Computed values

GGA-PBEsol gives a (001)-cut slab of InTaO4 (thickness ≈ 8 Å, Se substituted for the outermost O) an electron affinity (EA) of 5.5 eV.
PET-OMAD-S+D3(BJ) (machine-learned potential) gives a neutral C interstitial in trigonal Te in P3221 (27-atom cell, from the pure elements) (remark: doubtful) an energy of formation of 3.7 eV.
GGA-PBEsol gives a neutral Pt interstitial in fluorite-type PtAl2 in Fm-3m (48-atom cell) a displacement d_max of the most displaced host atom of 0.092 Å.
MACE-MPA-0 (machine-learned potential) predicts that a free-standing 2D crystal of 4H-NbSe2 (thickness 1 layer) (remark: doubtful: it includes the strain energy of another functional's geometry) has a ΔEf of -0.9 eV/atom.